## single indium adatom at an A-type step, with its square microfacet, on Co(0001)
RPBE results
energy at the step's foot relative to the terrace: -0.408 eV